Calculated properties

t-Hf$_{0.5}$Zr$_{0.5}$O$_2$ (112) slab in vacuum (P42/nmc, 8 cation layers), indices in the a, b, c = 3.6, 3.6, 5.2 Å setting, Hf/Zr alternating plane by plane, after adsorption of 4 H$_2$O per side per 37 Å² cell / PBEsol on r2SCAN+rVV10 geometries (remark: not checked against measurements; it may have no barrier to the lower form; sensitive to the arrangement of H; only metastable) / magnitude of the difference between its faces' vacuum levels 0.00 eV